{"formula": "BaSn2Cl6 (barium tin chloride)", "sg": "C2/m, #12", "xc": "r²SCAN+rVV10 shifted to the HSE06 gap", "onset of direct absorption at 1 per μm [eV]": 4.03, "calculated onset above band gap [eV]": 0.05, "onset of direct absorption at 10 per μm [eV]": 4.12, "direct absorption at 589 nm [per μm]": 0.00, "efficiency of an ideal solar cell 0.5 μm thick by direct absorption [%]": 0.0}
{"formula": "C14H24N6O12S2Zn", "sg": "P-1, #2", "xc": "r²SCAN+rVV10 shifted to the HSE06 gap", "onset of direct absorption at 1 per μm [eV]": 3.22, "calculated onset above band gap [eV]": 0.10, "onset of direct absorption at 10 per μm [eV]": 3.26, "direct absorption at 589 nm [per μm]": 0.00, "efficiency of an ideal solar cell 0.5 μm thick by direct absorption [%]": 1.9}
{"formula": "BaAu2F12", "sg": "P1", "xc": "r²SCAN+rVV10 shifted to the HSE06 gap", "onset of direct absorption at 1 per μm [eV]": 4.21, "calculated onset above band gap [eV]": 0.13, "onset of direct absorption at 10 per μm [eV]": 4.52, "direct absorption at 589 nm [per μm]": 0.00, "efficiency of an ideal solar cell 0.5 μm thick by direct absorption [%]": 0.0}
{"formula": "RbNa2AcCl6 (rubidium sodium actinium chloride)", "sg": "R3, #146", "xc": "r²SCAN+rVV10 shifted to the HSE06 gap", "onset of direct absorption at 1 per μm [eV]": 6.55, "calculated onset above band gap [eV]": 0.07, "onset of direct absorption at 10 per μm [eV]": 7.06, "direct absorption at 589 nm [per μm]": 0.00, "efficiency of an ideal solar cell 0.5 μm thick by direct absorption [%]": 0.0}